Computed values

We ran DFT (r2SCAN) on ZnRh2NiC (space group P4/mmm, No. 123) and found that its mass density is 9.480 g cm⁻³, its mean nearest-neighbour (NN) spacing is 2.093 Å, its unit-cell parameter a is 4.015 Å, its unit cell dimension c is 3.715 Å and its average distance from the Zn site to its 12 nearest neighbors is 2.770 Å.

We ran RPA@r²SCAN on BeTe (space group Fm-3m, No. 225) and found that its enthalpy of formation is 0.04 eV per atom.

When Ba2Sr2P2O (space group I4/mmm, No. 139) (biaxially strained by +1% in the (001) plane) is calculated with GW (G₀W₀@r²SCAN), the calculated energy band gap is 1.52 eV.

We ran PET-MAD-S 1.6 (machine-learned potential) on B1 CdSe (biaxially strained by +1.2% in the (110) plane) and found that its min. optical phonon freq. at Γ (imag. as negative) is 78.50 cm-1.

We ran vdW-DF-cx on TiSi2C3 (space group P3m1, No. 156) and found that its hole conductivity effective mass (directional harmonic mean) is 0.820 m_0.

We ran DFT (r2SCAN) on VTi3Si2Ge2 (space group Pm, No. 6) and found that its λ is 0.286 and its electronic mean free path at T = 300 K is 5.215 nm.

When Cs2CoCl5F (space group I4mm) is calculated with WC (remark: doubtful: it includes the strain energy of another functional's geometry), the energy relative to the composition-weighted average of Cs2CoF6 and Cs2CoCl6 in their Fm-3m forms is 13.59 meV per atom.

We ran DFT (r2SCAN) on NaAuICl (space group R3m) and found that its electron effective mass is 0.47 m_0.